Simulation summary

formula & space group & system & method & heat of formation [eV atom⁻¹] & experiment \\
\hline
tetragonal Li-Pm-Zn compound Li₂PmZn₄ & I4/mmm & - & r2SCAN & -0.3 & - \\
Zr5Ge3 & P63/mcm & no spin & r2SCAN & -0.9 & - \\
tetragonal rubidium perrhenate & I4₁/a & - & optB86b-vdW & -2.0 & formation enthalpy = -256.9 kcal/mol (298 K) \\
tetragonal calcium osmium silicide (CaOs₂Si₂) & I4/mmm & - & PBE & -0.5 & - \\
hexagonal gadolinium tantalum tungsten boride (GdTaWB₆) & P6mm & - & PBE & -0.5 & - \\
trigonal mercury tungsten selenide (HgW₂Se₄) & P3̄m1 & - & r2SCAN+rVV10 & -0.5 & - \\
Cu2WO4 & Imm2 & - & HSE06 & -1.3 & - \\
orthorhombic CsAg₂PS₄ & I222 & - & r2SCAN+rVV10 & -0.6 & - \\
tetragonal potassium nickel telluride (KNi₂Te₂) & I4/mmm & - & r2SCAN+rVV10 & -0.5 & - \\
monoclinic silver vanadium sulfide (AgV₂S₄) & C2/m & - & r2SCAN & -0.9 & - \\
orthorhombic AuCOCl & Cmcm & - & HSE06+D3 & -0.4 & - \\
Al(SO4)F & I212121 & - & r2SCAN & -2.2 & - \\